monoclinic HfO2 (P21/c), vacancy of Hf, net spin 1 μB at charge -1 and 0 μB at charge -2, in a metastable form at charge -1 by DFT-r2SCAN (remark: one charge is never the lowest (negative U)) -> mass-weighted atomic displacement between the relaxed -1 and -2 charge states 4.19 amu^½ Å, maximum atomic displacement between charge states -1 and -2 0.36 angstrom
Si, Nb_i center, net magnetization 2 μB (q = +1), 1 μB (q = 0) by DFT-r2SCAN -> mass-weighted atomic displacement between the relaxed +1 and 0 charge states 0.98 amu^½ Å, maximum atomic displacement between charge states +1 and 0 0.07 angstrom
4H-SiC (P63mc), vacancy of C next to a vacancy of Si, on the quasi-cubic site of C and the quasi-cubic site of Si, net spin 1 μB at charge -1 and 0 μB at charge -2, in a metastable form at charge -2 by DD-r2SCAN -> mass-weighted atomic displacement between the relaxed -1 and -2 charge states 0.78 amu^½ Å, maximum atomic displacement between charge states -1 and -2 0.08 angstrom
β-Si3N4 (P63/m), Au_Si center, total magnetic moment 0 μB for q = -1 and 1 μB for q = -2, metastable configuration at q = -1 by HISS -> mass-weighted atomic displacement between the relaxed -1 and -2 charge states 3.02 amu^½ Å, maximum atomic displacement between charge states -1 and -2 0.20 angstrom
alpha-Al2O3 (R-3c), Ru on Al's site, net spin 3 μB at charge +2 and 2 μB at charge +1 by HISS -> mass-weighted atomic displacement between the relaxed +2 and +1 charge states 0.96 amu^½ Å, maximum atomic displacement between charge states +2 and +1 0.09 angstrom
α-quartz SiO2, Cu_Si center, net magnetization 4 μB (q = +1), 3 μB (q = 0) by DFT-HSE06 (remark: the same atoms are lower as another defect) -> mass-weighted atomic displacement between the relaxed +1 and 0 charge states 3.65 amu^½ Å, maximum atomic displacement between charge states +1 and 0 0.28 angstrom